r2SCAN with HSE06 band edges predicts that Ag_{Hf} in monoclinic hafnium(IV) oxide (at the chemical potential limit most favorable to the defect) has a formation energy with the Fermi level at midgap of 1.89 eV.
r²SCAN gives the 197Au Mössbauer spectrum of AuPd₆Mn (space group P4/mmm) a gold quadrupole splitting Δ of 0.15 mm/s, an EFG Vzz (Au) of 1.40 ×10²¹ V/m² and a gold electric field gradient (EFG) asymmetry parameter of 0.00.
r²SCAN predicts that ScAgP₂O₇ (space group C2) has a root-mean-square displacement of silver atoms along a at 298 K of 0.175 Å, a b-axis RMS displacement of Ag at 298 K of 0.098 Å, an rms displacement of Ag along c at 298 K of 0.217 Å, a root-mean-square displacement of scandium atoms along a at 298 K of 0.073 Å, a b-axis RMS displacement of Sc at 298 K of 0.072 Å and an rms displacement of Sc along c at 298 K of 0.069 Å.
r²SCAN predicts that Zn₂Au₂Y₂LaSi₄ (space group Immm) has a lanthanum electric field gradient (EFG) asymmetry parameter of 0.18.